First-principles data

crystal, symmetry, system, theory, "Em (O vacancy, 3D) [eV]"
La3In5O12, "Ia-3d, #230", "ion: O, by: vacancy, directions: 3", "r²SCAN (on a learned potential's structures, which DFT didn't relax again where its forces were small, with any size correction from that potential's own relaxations)", 0.59